DFT results

| Formula | System | Theory | Remark | Quadrupole coupling C_Q of ⁷¹Ga [MHz] |
|---|---|---|---|---|
| a-InGaO (In:Ga = 1:5) | Ga atom (bonded to 4 O; 3.65 Å from the defect) at an O vacancy (charge 0; the missing O was bonded to 3 Ga; nearest metals Ga at 1.5 Å, Ga at 1.7 Å, Ga at 1.9 Å, Ga at 3.6 Å and Ga at 3.6 Å) | LAK on r²SCAN geometries | such values missed their lab check; a learned potential made the glass | 18.4 |